First-principles data

| Crystal | Space group | Case | Functional | Remark | Result | lab value |
|---|---|---|---|---|---|---|
| monoclinic As3Ga3InSb | Cm, monoclinic | - | GFN1-xTB (tight binding) | - | cell volume per atom 25.4 A^3/atom | - |
| rhombohedral ordered AlSe0.75S0.25 | R3m, rhombohedral | - | PBE+D3(BJ) | - | calculated density 3.301 g/cm^3; ⟨dNN⟩ 2.418 Å; lattice parameter a 3.685 Å; lattice constant c 48.38 Å; mean distance between the aluminum site and the 4 closest atoms 2.454 Å | - |
| monoclinic NbO8Ti3 | C2/m, monoclinic | -1.2% uniaxial strain along [100] | GGA-PBE | - | net spin moment 0.04 Bohr magnetons per atom | - |
| rhombohedral MnMo6Se8 | R-3, rhombohedral | - | GGA-PBEsol | doubtful | density of states N(E) averaged over approximately EF ± 0.4 eV 0.445 states/eV per atom; spin polarization ratio near the Fermi energy 14.60 % | - |
| orthorhombic Cd3Pb2S4Se | Imm2, orthorhombic | -0.75% biaxial strain in the (001) plane | GGA-PBEsol | - | mh* (harmonic average over directions) 0.866 m_e; strain-induced change in total energy 0.384 meV atom⁻¹; avg. in-plane stress (+ = tension) -0.224 GPa | - |
| tetragonal AgB2CoY | I-4m2, tetragonal | - | PET-OMat-S (machine-learned potential) | without LO-TO splitting | highest optical phonon frequency at Γ 644 cm^-1 | - |
| orthorhombic ordered LaAl1.5In0.5 | Pmm2, orthorhombic | +1% biaxial strain in the (001) plane | GGA-PBEsol | - | density of states N(E) averaged over approximately EF ± 0.2 eV 0.546 states/eV per atom; strain-induced change in total energy 2.024 meV atom⁻¹; avg. in-plane stress (+ = tension) 1.331 GPa | - |
| ZrPtS4 | - | sheet | WC | - | ionisation energy 5.94 eV | - |
| Zn2SnGeO6 | C2/m | -1% uniaxial strain along [001] | GGA-PBEsol | doubtful | mh* (harmonic average over directions) 1.439 m_e | - |
| LaLuO3 | P3m1 | - | LAK | doubtful | mh* (harmonic average over directions) 2.173 m_e | - |
| SnSi6C7 | R3m | - | r²SCAN | - | mh* (harmonic average over directions) 0.605 m_e | - |
| hexagonal NaNbSe2 | P63/mmc, hexagonal | - | GW (G0W0@PBEsol) | - | calculated smallest direct gap 1.581 eV | - |
| AgAl5Se8 | F-43m | - | GGA-PBE | - | mh* (harmonic average over directions) 0.736 m_e | - |
| rhombohedral B4InN4P | R3m, rhombohedral | - | LDA | - | cell volume per atom 8.4 A^3/atom | - |
| monoclinic FMnO3Te | P21/c, monoclinic | - | PBE+U | - | highest spin magnetic moment among all atomic sites 3.880 μ_B | - |
| trigonal ordered InSe0.75S0.25 | P3m1, trigonal | - | PBE+D3(BJ) | - | mh* (harmonic average over directions) 0.168 m_e; modulus of rigidity (Hill average) 13.11 GPa; Hill Young's modulus EH 33.72 GPa; single-crystal elastic constant C11 64.36 GPa; single-crystal elastic constant C12 21.43 GPa | - |
| RhCu | R-3m | at 12 GPa | GGA-PBE | - | calculated bandgap energy 0.00 eV | - |
| W | Im-3m | - | LDA | - | density of states N(E) averaged over approximately EF ± 0.2 eV 0.454 states/eV per atom; avg. Fermi velocity vF 8.468 10⁵ m/s; modulus of rigidity (Hill average) 160.5 GPa; Hill Young's modulus EH 416.1 GPa; single-crystal elastic constant C11 575.6 GPa; single-crystal elastic constant C12 222.5 GPa | shear modulus = 160 GPa (bcc, polycrystal), Young's modulus = 400 GPa (bcc), C11 = 501 GPa (cubic, single crystal, 293 K), C12 = 199 GPa (single crystal, 298 K) |
| rhombohedral AlFe2O6Sb | R3, rhombohedral | - | r2SCAN0 | - | highest spin magnetic moment among all atomic sites 4.190 μ_B | - |
| trigonal Al2C4Nb3Ti3 | P3m1, trigonal | - | r2SCAN+SOC | doubtful: it includes the strain energy of another functional's geometry | formation energy from the elements -0.78 eV/atom | - |
| SnSi3 | P-4m2 | on the lattice of GeSi3 | GGA-PBE | - | ⟨dNN⟩ 2.360 Å; mean distance between the tin site and the 4 closest atoms 2.488 Å | - |
| orthorhombic Mg2O3Zn | Immm, orthorhombic | - | GW (G0W0@PBEsol) | - | calculated bandgap energy 4.66 eV | - |
| monoclinic O8RuTa2Ti | P2/m, monoclinic | - | TPSS | doubtful: it includes the strain energy of another functional's geometry | formation energy from the elements -2.41 eV/atom | - |
| monoclinic AlGa3In2P6 | Cm, monoclinic | - | GGA-PBEsol | - | effective mass of electrons 0.17 m_e | - |
| monoclinic GeIrNiSi | Pm, monoclinic | - | WC | - | density of states N(E) averaged over approximately EF ± 0.2 eV 0.263 states/eV per atom | - |
| cubic AgCrF6Rb2 | Fm-3m, cubic | - | GGA-PBE | - | net spin moment 0.30 Bohr magnetons per atom | - |
| trigonal ordered Sn0.25Si0.25Ge0.5 | P3m1, trigonal | - | GGA-PBE | - | cell volume per atom 25.9 A^3/atom | - |
| rhombohedral Pb4SSe2Te | R3m, rhombohedral | +1% biaxial strain in the (0001) plane, other dimensions held | LDA | doubtful | mh* (harmonic average over directions) 0.126 m_e | - |
| orthorhombic Hf3O8W | C222, orthorhombic | - | r²SCAN | doubtful: a missing or small moment may come from starting with too little spin, or none | density of states N(E) averaged over approximately EF ± 0.4 eV 0.556 states/eV per atom | - |
| CaZrPd4P4 | C2/m | - | r²SCAN | - | mean distance between the zirconium site and the 8 closest atoms 2.993 Å | - |
| monoclinic GeMgMnO5 | C2/c, monoclinic | - | PBE+U | - | formation energy from the elements -2.19 eV/atom | - |
| trigonal Al4GaInN6 | P3m1, trigonal | at 10 GPa | r2SCAN+rVV10 | - | calculated smallest direct gap 1.919 eV | - |